amorphous In-Zn oxide (In:Zn = 1:2), O atom (bonded to 1 In and 3 Zn; 2.48 Å from the defect) at an O vacancy (charge 0; the missing O was bonded to 1 In and 3 Zn; nearest metals Zn at 1.6 Å, In at 1.6 Å, Zn at 2.2 Å, Zn at 2.8 Å and In at 3.3 Å) | LAK on r2SCAN geometries (remark: such values missed their lab check; a learned potential made the glass; it may ionize in a larger cell) | ¹⁷O quadrupolar coupling constant C_Q 2.58 MHz
single Cl atom inserted into amorphous Ta₅₀C₂₅N₂₅, in one cell, at the highest saddle of the easiest endless path, with nearby atoms Ta 2.29, Ta 2.32, C 2.40, Ta 2.41, C 2.54, C 2.59, N 2.59, C 2.62 Å away, without zero-point energy | RPBE on rescaled r2SCAN geometries (remark: not checked against measurements; for H in metallic glasses such barriers are mostly above the measured ones; a learned potential made the glass) | activation energy of permeability (per atom, from Cl₂ gas) 4.57 eV
the reaction CoCl2* + SiCl3* → CoCl* + SiCl4* on Co/Si-terminated CoSi2(110) | optB88-vdW//rev-vdW-DF2 (remark: this method puts whole depositions too far uphill) | reaction energy with each species adsorbed separately 0.20 eV
amorphous Ga-Zn oxide (Ga:Zn = 1:1), Zn atom (bonded to 4 O; 2.11 Å from the defect) at an O vacancy (charge +2; the missing O was bonded to 2 Ga and 1 Zn; nearest metals Ga at 2.0 Å, Ga at 2.1 Å, Zn at 2.1 Å, Ga at 2.2 Å and Ga at 3.2 Å) | LAK on r2SCAN geometries (remark: such values missed their lab check; a learned potential made the glass; includes a lasting rearrangement of the glass) | C_Q(⁶⁷Zn) -27.5 MHz
wurtzite aluminum nitride, pair made of a silicon dopant on an aluminum site and an yttrium dopant on an aluminum site (Si(Al)–Y(Al)), charge 0, spin 1/2, about C1 symmetry, nucleus: Al with 4 N at 1.86 to 1.96 Å, 2.97 Å from the atom with the most spin | DFT-HSE06 (remark: the isotropic part lacks core polarization) | a_iso(²⁷Al) 6.32 MHz | ²⁷Al anisotropic hyperfine constant b (A∥ = a + 2b) 6.94 MHz
Cu₂O (copper(I) oxide) (space group Pn-3m), chlorine dopant on an oxygen site (Cl(O)), net spin moment: 1 μB for charge 0, 0 μB for charge -1, metastable defect configuration for charge -1 | DFT-r2SCAN (remark: it has rearranged away from the named sites; one charge is never the lowest (negative U); this method missed its lab check) | (0/-) thermodynamic transition level above the valence band edge 0.65 eV | (0/-) thermodynamic transition level below the conduction band edge 0.14 eV
amorphous In-Ga-Zn oxide (In:Ga:Zn = 1:1:2), O atom (neighbours Ga at 1.85 Å (which has 4 O), Zn at 1.90 Å (4 O), Ga at 1.94 Å (3 O); 3.09 Å from the defect) at an O vacancy holding one H (charge -1; as H on metal; the missing O was bonded to 1 Ga and 2 Zn; nearest metals Zn at 1.6 Å, Ga at 1.7 Å, Zn at 2.1 Å, Zn at 3.2 Å and Ga at 3.3 Å) | DFT-r2SCAN (remark: such values missed their lab check; a learned potential made the glass; it may ionize in a larger cell; metals trap two of the electrons, and in HSE06 such forms are almost never as stable as charge +1) | ¹⁷O quadrupolar coupling constant C_Q 5.25 MHz | η (EFG) 0.49
bare (0001)-oriented cobalt surface, surface Co atom (bonded to 9 Co, and to C of the adsorbate; 0.4 Å above the adsorbate-free surface's top heavy atom) beside intact adsorbed 1,3-dimethylimidazol-2-ylidene, adsorption density 1.19 nm⁻² | RPBE ΔSCF on r2SCAN+rVV10 geometries (remark: its lab check passed, but had no case like this; its calibration, in a metal, may not carry over; about the mean of a spin-split line) | Co 2p3/2 core-level binding energy relative to E_F (calibrated against one experimental peak) 778.27 eV
gas-phase protolytic ligand exchange between GaF₃ and (CH₃)₂NNH₂ forming Ga(CH₃N(CH₃)NH)F₂ and HF | collision-limit rate theory on ωB97M-V//ωB97X-D3(BJ) (remark: this method missed its lab check on rates; no saddle was found, and the real rate may be far lower; the pair may be trapped as a complex) | upper bound on log10(k_∞/cm³ molecule⁻¹ s⁻¹) at 100 °C -13.9 | upper bound on log10(k_∞/cm³ molecule⁻¹ s⁻¹) at 200 °C -13.2 | upper bound on log10(k_∞/cm³ molecule⁻¹ s⁻¹) at 300 °C -12.7 | upper bound on log10(k_∞/cm³ molecule⁻¹ s⁻¹) at 400 °C -12.3
polar orthorhombic (Pca21) Hf0.5Zr0.5O2 with Er on 6.25% of the cation sites and compensating vacancies on 1.56% of the O sites, clamped to the polar phase's (111) plane at 0% biaxial strain, in its own lowest orientation, one quasi-random Hf15Zr15Er2O63 cell | r2SCAN+rVV10 | O effective coordination number 3.4 | average bond length l_av of O 2.140 angstrom
β-ZrF₄(100) with one additional formula unit of ZrF₄, ligand transfer F* + SnCl4 → Cl* + SnFCl3, which hands Cl to the added Zr atom (originally bonded to 6 F), 1.54 nm² surface cell | r2SCAN+rVV10 (remark: the saddle may be that of another motion) | atomic charge of the reacting Zr atom at the transition state from Bader analysis 2.77 e | atomic charge of the reacting F atom at the transition state from Bader analysis -0.75 e | atomic charge of the reacting Sn atom at the transition state from Bader analysis 2.31 e | atomic charge of the reacting Cl atom at the transition state from Bader analysis -0.58 e
C-type scandia, pair made of a nitrogen dopant on an oxygen site and a zirconium dopant on a scandium site (N(O)–Zr(Sc)), lowest formation energy configuration for each q | DFT-HSE06 (remark: the supercell may bias an open shell's anisotropy; not checked against measurements) | min. slope of formation energy vs. (001) biaxial tensile strain across orientational variants of the defect, q = +1, E_F = VBM -70 meV/% | maximum dE_f/dε over defect orientations for biaxial tensile strain in the (001) plane, q = +1, E_F at the VBM -34 meV/% | dE_f/dε for uniaxial stress ∥ [110] (ε > 0 in tension, q = +1, E_F = E_VBM, min. over orientations) -34 meV/% | strain coefficient of the formation energy (tension positive) for uniaxial loading along [110] with free lateral relaxation, most positive over orientations, charge +1, Fermi level at E_V -11 meV/%
the aqueous cleavage of the Si-F bond of Si(OH)3-F by water (helped by F⁻), 3 further explicit waters, etchant at 1 mol/L, associative path | LC-ωPBE-D3(BJ)/SMD//B3LYP-D4 (remark: this method missed its lab check) | ΔG(separated reactants → product complex) at 25 °C 7.5 kJ/mol
germanium-I, pair made of a substitutional gallium dopant and a substitutional sulfur dopant (Ga(Ge)–S(Ge)), total spin moment of 0 μB in the +1 charge state and 1 μB in the 0 charge state | DFT-HSE06 (remark: depends on the cell's size; such values missed their lab check) | PL FWHM (0 K, electron capture, initial charge +1) 0.04 eV | emission linewidth at 0 K for hole capture by the 0 charge state 0.06 eV
bare cubic TaN(100), recoil ejection of N from the surface, kick 25° from the outward normal at a random open azimuth to the N atom, which has 5 N-Ta bonds to the surface and is outermost, 0.77 nm² cell at 0 K, one trajectory after a recoil of 10.02 eV | r2SCAN molecular dynamics | force pulling the N atom back toward the surface at 73.92 fs 0.20 eV/Å
beta-gallium(III) oxide (space group C2/m), sulfur dopant on an oxygen site (S(O)), off-site S on a threefold O site with two octahedral Ga neighbors, q = +2 | DFT-PBEsol | on-site force constant of S along the softest direction 9.6 eV/Å² | S self-force constant in the principal direction of intermediate stiffness 18.3 eV/Å² | on-site force constant of S along the stiffest direction 23.6 eV/Å²
amorphous In-Ga-Zn oxide (In:Ga:Zn = 1:3:2), O atom (bonded to 2 Ga and 1 Zn at 1.83 to 2.00 Å), defect-free, quenched sample 8 | r2SCAN with semicore states (remark: such values missed their lab check; a learned potential made the glass) | ¹⁷O quadrupolar coupling constant C_Q -4.26 MHz
β-silicon nitride, zinc in an interstitial position (Znᵢ), neutral charge state | DFT-PBEsol (remark: rough, as an atom is too loosely held to be harmonic) | harmonic zinc–nitrogen stretch constant for the 3 closest nitrogen atoms 1.1 eV/Å² | harmonic zinc–silicon stretch constant for the 3 closest silicon atoms 2.1 eV/Å²
h-boron nitride (space group P6₃/mmc), pair made of boron on the nitrogen site and a carbon dopant on a nitrogen site (B(N)–C(N)), at the measured lattice, charge 0, spin 1/2, about C1 symmetry, nucleus: B with 3 B at 1.59 to 1.76 Å and 1 C at 1.87 Å, part of the defect and with the most spin | r2SCAN on HSE06 geometries (remark: in a test radical the isotropic part was over 25% off the all-electron value) | isotropic ¹¹B hyperfine coupling constant 42.7 MHz | A_dip(¹¹B) (A∥ = A_iso + 2A_dip) 27.9 MHz
hydroxyl-terminated wurtzite ZnO(0001) with bridging OH at a surface density of 5.6 nm⁻², N atom (bonded to 2 C and Hf; one of 2 alike) of intact adsorbed Hf(NMe2)4, adsorption density 0.92 nm⁻² | PBEsol ΔSCF on r2SCAN+rVV10 geometries (remark: not checked against measurements; the slab has an unscreened polarization field; a bond of the surface opens) | N 1s XPS chemical shift vs. N bonded to 2 C and one Hf in gaseous tetrakis(dimethylamido)hafnium -2.56 eV
Si₂Cl₆ on the bare aluminum (111) surface, adsorbed without dissociation, 0.91/nm² | r2SCAN+rVV10 (remark: partly dissociated, with a bond stretched by over 18%; at best metastable, as a reacted form is lower in r2SCAN+rVV10) | slab deformation energy 0.17 eV | adsorbate distortion energy 4.10 eV | interaction energy of the deformed adsorbate and surface -5.36 eV | non-local van der Waals contribution to the adsorption energy -0.55 eV
N vacancy with added H near the interface of SiO₂ on the polar faces of GaN, 5.9 Å inside GaN from interface 2, SiO₂/GaN on the (000-1) N face | DFT-r2SCAN (remark: one site in one model; the passivant doesn't stay bonded at the defect; not checked against measurements) | E_B for H relative to H_i 4.8 Å into GaN (E_F at GaN VBM, E_B > 0 bound) 0.83 eV | H trapping energy relative to the H interstitial 4.8 Å into GaN (positive = bound), E_F at the gap center of GaN 0.83 eV
loss of one H atom from adsorbed Rh(CH₂CHCH₂)(CO)₂ to the Rh(211) surface, leaving Rh(CH₂CHCH)(CO)₂* and H*, at a hydrogen precoverage of 11.2 atoms per nm², surface cell area 1.07 nm² | RPBE//rev-vdW-DF2 (remark: the layer rearranges into a higher form than its reference, and a lower one may exist) | activation energy from the adsorbed reactant 0.60 eV | transition-state energy relative to the gas-phase reactant -0.52 eV
homogeneous gas-phase protolytic reaction between SiI(CH₃)₃ and HI producing SiI₂(CH₃)₂ and CH₄ | ωB97M-V//ωB97X-D3(BJ) | Eckart tunnelling factor κ at 100 °C for the highest TS 1 | Eckart tunnelling factor κ at 200 °C for the highest TS 1 | Eckart tunnelling factor κ at 300 °C for the highest TS 1 | Eckart tunnelling factor κ at 400 °C for the highest TS 1
the reaction Rh(CH2CHCH2)(CO)2* → Rh(CH2CHCH)(CO)2* + H* on Si-terminated MnP-type RhSi(011) (axes b < a < c) precovered with 12.6 Si per nm², 1.58 nm² cell | harmonic transition-state theory on r2SCAN+rVV10//rev-vdW-DF2 (remark: the same calculation in rev-vdW-DF2 missed its lab check on clean surfaces' barriers; an adsorbed state may be short-lived; the surface itself rearranges; the search may have missed a lower arrangement of the layer; may be too fast, as any rise to the separated fragments isn't counted) | log10 of the forward rate coefficient in s⁻¹ at 200 °C 2.0 | log10 of the forward rate coefficient in s⁻¹ at 300 °C 3.9 | log10 of the forward rate coefficient in s⁻¹ at 400 °C 5.3
OH-terminated α-Al₂O₃(0001) with 15.3 bridging OH nm⁻², band of the Al-O stretch of OH bonded to two Al (mixed with the bend of OH bonded to two Al; the lower in wavenumber of 2 such; one mode per cell) at the reacting site after the step O-H* + Hf(MeCp)2Me(OMe) → O-Hf(MeCp)2(OMe)* + CH4, cell area 1.4 nm² | rev-vdW-DF2 (remark: such values missed their lab check in r2SCAN+rVV10; the product may have lower forms; less sure, as it couples to atoms that were held) | harmonic frequency ω 616 cm^-1
amorphous SiO2 with 2.1 OSiMe3 and 2.1 OH per nm², recoil ejection of Si(OH)2 from the surface, kick along the outward normal to the group Si(OH)2 as a whole, which has 2 Si-O bonds to the surface and whose Si lies 4.83 Å below the highest atom, 1.45 nm² cell at 0 K | DFT-r2SCAN (remark: not checked against measurements; a learned potential made the glass) | energy to remove a neutral Si(OH)₂ fragment to infinity without any relaxation 10.87 eV
m-zirconium dioxide, iridium dopant on a zirconium site (Ir(Zr)), total spin moment of 1 μB in the -2 charge state and 0 μB in the -3 charge state | DD-r2SCAN (remark: one charge is never the lowest (negative U); such barriers missed their lab check, and real ones can be far lower) | classical thermal barrier for electron capture from the 1D configuration-coordinate model, starting charge state -2 0.10 eV | ΔE_b for e⁻ capture (Marcus), initial charge state -2 0.12 eV
zb-ZnS:Mg with Mg on 8.33% of cation sites, zero pressure, one Zn₄₄Mg₄S₄₈ SQS | DFT-r2SCAN (remark: not checked against measurements) | a 5.413 angstrom
alpha-gallium(III) nitride, pair made of a phosphorus dopant on a nitrogen site and fluorine in an interstitial position (P(N)–Fᵢ), total spin moment of 0 μB in the +1 charge state and 1 μB in the 0 charge state | HISS (remark: one charge is never the lowest (negative U); one vibration describes it poorly; such barriers missed their lab check, and real ones can be far lower) | classical thermal barrier for electron capture from the 1D configuration-coordinate model, starting charge state +1 0.04 eV | ΔE_b for e⁻ capture (Marcus), initial charge state +1 0.01 eV | classical activation energy for hole capture at charge 0, from the CC diagram 0.04 eV | Marcus barrier for valence-band hole capture by the 0 charge state 0.00 eV
the gas-phase dissociative electron attachment e⁻ + CuCp(N2) → CuCp⁻ + N2 | CCSD(T)//ωB97X-D3(BJ) (remark: not checked against measurements; some of this molecule's thresholds have a large triples correction; a structure keeps a stray imaginary mode) | thermodynamic threshold (T = 0 K) 0.47 eV
reaction Ni(Me-amd)2(g) + Al(CH3)3(g) → NiAl(s) + CH3NC(CH3)NCH2(g) + CH3CHNCH3(g) + 3/2 C2H4(g) + HCN(g) + 5/2 H2(g), Me-amd: N,N'-dimethylacetamidinate | ωB97M(2) with measured sublimation enthalpies and rev-vdW-DF2's formation energy of the solid (remark: the same calculation in ωB97M-V missed its lab check) | ΔH(298 K) of reaction 2.73 eV